Compound & System & Method & Shortest bond length O-Mo [Å] & Longest bond length O-Mo [Å] & Bond length O-Hf (to the adsorbate) [Å] \\
\hline
half-monolayer (2×1) phase of O in triply coordinated sites on Mo(110) & surface O atom (bonded to 3 Mo, and to Hf of the adsorbate; 0.1 Å above the adsorbate-free surface's top heavy atom; one of 2 alike) beside intact adsorbed Hf(OMe)4, coverage 0.89 × 10¹⁴ cm⁻² & r2SCAN+rVV10 & 2.04 & 2.17 & 2.23 \\